Computed values

the Ti-doped Σ3(110) twist grain boundary in bcc molybdenum (one solute per 0.84 nm² of boundary area) was studied in r²SCAN (remark: not checked against measurements), where its free-surface segregation energy from a substitutional site in bulk Mo (negative if bound) (solute at its most stable site on either fracture surface) equals -0.07 eV.
Within r²SCAN, Al at the Mo(110)/TaN(0001) coincidence interface with Ta-terminated WC-type TaN (solute coverage 1 atom per 1.05 nm², 15:14 coincidence cell, 0.4° rotation, TaN strained 1.4% and -0.7%) (remark: not checked against measurements; an idealized interface, with no sites tried inside the TaN; the host has moments that may be an artifact) is found to have a free-surface segregation energy from a substitutional site in bulk Mo (negative if bound) (solute on the TaN fracture surface) of 0.14 eV.